- NaLiAg2HfS4 (space group P-42m): hybrid DFT (HSE06) theoretical minimum vertical band gap 3.679 eV